Calculated properties

Calculations on Zn2SnGeO6 (No. 146) with r2SCAN yield a cell parameter a of 5.153 angstrom, a c-axis lattice parameter of 13.57 angstrom, a ρ_calc of 6.671 g/cm3 and a mean nearest-neighbour (NN) spacing of 1.939 angstrom.

Calculations on LuFeNSe (P4/mmm) with HSEsol (remark: not the ground state) yield a calculated band gap of 0.0 eV.

Calculations on Nb6Mo5Pt (No. 71) with PET-OMat-S (machine-learned potential) (remark: without LO-TO splitting) yield a maximum zone-center phonon frequency (no LO-TO splitting) of 242 cm^-1.

Calculations on antiperovskite La3InN (biaxially strained by +3% in the (001) plane) with r2SCAN (remark: without LO-TO splitting) yield a maximum zone-center phonon frequency (no LO-TO splitting) of 316 cm^-1.